Computed values

With PBE, we obtain for RuNi [Cmmm] a formation energy from the elements of 0.36 eV atom⁻¹.
With LDA, we obtain for CuGaCl4 [#12] (remark: doubtful: it includes the strain energy of another functional's geometry) a formation energy from the elements of -0.98 eV atom⁻¹.
With PET-OMat-S (machine-learned potential), we obtain for La2C3 [I-43d] a formation energy from the elements of -0.27 eV atom⁻¹.
Calculations on PtCoNi2B2 [#42] with PBEsol yield a formation energy from the elements of -0.25 eV atom⁻¹.
Calculations on InYAl2N4 [#111] with r2SCAN yield a formation energy from the elements of -1.10 eV atom⁻¹.
With r2SCAN, we obtain for In3Tl2AlSb6 [#21] a formation energy from the elements of -0.13 eV atom⁻¹.
With r²SCAN+rVV10, we obtain for PbSi3C2Ge2 [P3m1] (remark: doubtful: it includes the strain energy of another functional's geometry) a formation energy from the elements of 0.24 eV atom⁻¹.
With PET-OMat-S (machine-learned potential), we obtain for InBSb2 [#156] a formation energy from the elements of 0.42 eV atom⁻¹.